First-principles data

Crystal  Space group  Case  observed  Functional  Remark  Result
beta-PbO  -  two-dimensional crystal, 1L  -  PBE+rVV10L  -  ionisation energy 4.8 eV
Hg2AsI  R3m  -  -  LDA  -  volume 32 Å³ per atom
InBiAsSb  R3m  neutral As_{In} defect, 28-atom supercell  -  PBEsol  -  electronic density of states near the Fermi level (within about 0.4 eV) 0.527 states/eV per atom
rock-salt CrN  Fm-3m  -  formation enthalpy = -28.2 kcal/mol (rock salt (B1), 298 K)  WC  not the ground state; doubtful: it includes the strain energy of another functional's geometry  ΔHf -0.7 eV atom⁻¹